Computed values

According to LAK ΔSCF on r2SCAN geometries, a Zn atom (with a share of the trapped electrons; neighbours O at 1.84, 2.06 and 2.11 Å; nearest metal In at 2.43 Å; 3.86 Å from the defect) at an O vacancy holding one H (charge -1; as H on metal; the missing O was bonded to 3 In and 1 Ga; nearest metals Ga at 1.9 Å, In at 2.6 Å, In at 2.7 Å, In at 3.1 Å and Ga at 3.2 Å) in amorphous InGaZnO4 with a low mass density of 5.53 g cm⁻³ (remark: not checked against measurements; a learned potential made the glass; metals trap two of the electrons, and in HSE06 such forms are almost never as stable as charge +1; includes a lasting rearrangement of the glass; without the cell's charged background, about 0.2 eV higher per unit of positive charge) has a ΔEB(Zn 2p) with respect to the pristine-film Zn average of -0.22 eV. According to LAK ΔSCF on r2SCAN geometries, a metal with a share of the trapped electrons at an O vacancy (charge 0) in a-GaZnO (Ga:Zn = 1:2) (remark: not checked against measurements; a learned potential made the glass) has a ΔEB(Zn 2p) relative to the Zn average in the defect-free film (mean of 4 sites where the atom is Zn) of -0.06 eV, a lowest Zn 2p chemical shift from the mean zinc binding energy in the defect-free film (4 sites where the atom is zinc) of -0.39 eV, a shift in Zn 2p core-electron binding energy (ΔCEBE) from the Zn average of the film without defects, maximum of 4 zinc sites of 0.37 eV and a dispersion (1 s.d.) of zinc 2p core-level shifts among the 4 such sites occupied by zinc of 0.34 eV. At the HSE06 ΔSCF on r2SCAN geometries level, a Zn atom (neighbours O at 1.85, 1.88 and 1.95 Å; nearest metal Zn at 2.90 Å; 2.43 Å from the defect) at an O vacancy (charge +2; the missing O was bonded to 2 In and 2 Zn; nearest metals In at 2.2 Å, Zn at 2.3 Å, Zn at 2.4 Å, In at 2.6 Å and Zn at 3.4 Å) in a-InZnO (In:Zn = 1:2) (remark: not checked against measurements; a learned potential made the glass; includes a lasting rearrangement of the glass; without the cell's charged background, about 0.2 eV higher per unit of positive charge) shows a ΔEB(Zn 2p) with respect to the pristine-film Zn average of 1.16 eV. According to LAK ΔSCF on r2SCAN geometries, a Zn atom (neighbours O at 1.87, 1.87 and 2.07 Å; H at 1.81 Å; nearest metal In at 2.93 Å; 1.81 Å from the defect) at an O vacancy holding one H (charge +1; as H on metal; the missing O was bonded to 3 In and 1 Zn; nearest metals Zn at 1.9 Å, In at 2.2 Å, In at 2.3 Å, In at 2.7 Å and Zn at 3.6 Å) in amorphous In-Ga-Zn oxide (In:Ga:Zn = 1:1:2) (remark: not checked against measurements; a learned potential made the glass; includes a lasting rearrangement of the glass; without the cell's charged background, about 0.2 eV higher per unit of positive charge) has a ΔEB(Zn 2p) with respect to the pristine-film Zn average of 0.52 eV. At the LAK ΔSCF on r2SCAN geometries level, a Zn atom (with a share of the trapped electrons; neighbours O at 1.92, 1.96 and 1.98 Å; nearest metal Ga at 2.41 Å; 2.19 Å from the defect) at interstitial H (charge -1; as a hydroxyl; nearest metals Zn at 2.2 Å, Zn at 2.4 Å, Zn at 2.4 Å, Ga at 2.6 Å and In at 2.9 Å) in amorphous multicomponent oxide with In, Ga and Zn cations in a mole ratio of 1:1:4 (remark: not checked against measurements; a learned potential made the glass; it may ionize in a larger cell; metals trap two of the electrons, and in HSE06 such forms are almost never as stable as charge +1; without the cell's charged background, about 0.2 eV higher per unit of positive charge) shows a ΔEB(Zn 2p) with respect to the pristine-film Zn average of -0.72 eV. At the HSE06 ΔSCF on r2SCAN geometries level, the nearest metal to an H on metal at interstitial H (charge -1) in a-InZnO (In:Zn = 1:3) (remark: not checked against measurements; a learned potential made the glass; without the cell's charged background, about 0.2 eV higher per unit of positive charge; some sites include a lasting rearrangement of the glass; most sites probably have a lower form) shows a ΔEB(Zn 2p) relative to the Zn average in the defect-free film (mean of 15 sites where the atom is Zn) of 0.08 eV, a lowest Zn 2p chemical shift from the mean zinc binding energy in the defect-free film (15 sites where the atom is zinc) of -0.30 eV, a shift in Zn 2p core-electron binding energy (ΔCEBE) from the Zn average of the film without defects, maximum of 15 zinc sites of 0.33 eV, a mean core-level binding-energy shift ΔEB of Zn 2p (10 sites bonded to 3 O and 1 H, zero at the Zn average of the defect-free film) of 0.18 eV and a mean core-level binding-energy shift ΔEB of Zn 2p (4 sites bonded to 4 O and 1 H, zero at the Zn average of the defect-free film) of -0.08 eV. According to r2SCAN ΔSCF, a Zn atom (with a share of the trapped electrons; neighbours O at 1.92, 1.92 and 1.98 Å; nearest metal Ga at 2.51 Å; 4.36 Å from the defect) at an O vacancy holding one H (charge -1; as H on metal; the missing O was bonded to 2 In, 1 Ga and 1 Zn; nearest metals In at 2.0 Å, In at 2.2 Å, Ga at 2.2 Å, Zn at 2.3 Å and Ga at 3.5 Å) in amorphous multicomponent oxide with In, Ga and Zn cations in a mole ratio of 1:3:2 (remark: not checked against measurements; a learned potential made the glass; metals trap two of the electrons, and in HSE06 such forms are almost never as stable as charge +1; without the cell's charged background, about 0.2 eV higher per unit of positive charge) has a ΔEB(Zn 2p) with respect to the pristine-film Zn average of 0.25 eV.